Computed values

TASK predicts that B on Si's site near the interface of nitrided SiO2 on the polar faces of 4H-SiC (3.7 Å into the 4H-SiC from interface 1, the Si face, (0001), of 4H-SiC against nitrided SiO2) (remark: one site in one model; the same calculation in HSE06 missed its lab check) has an E(0/-1) − E_V in terms of the 4H-SiC valence band edge of 0.70 eV.